Simulation summary

crystal & functional & Pb-Cl bond length to the leaving ligand in the reactant [angstrom] & total WMBO to the leaving ligand & relaxed bond force constant k$_{relaxed}$ for the bond that dissociates [N/m] & Q$_{Bader}$(L), L = leaving ligand, reactant geometry [e] & unrelaxed electronic dissociation energy [kJ mol⁻¹] \\
\hline
gas-phase reaction PbCl2 → PbCl + Cl & PBE0-D3(BJ) & 2.454 & 0.92 & 175 & -0.58 & 385 \\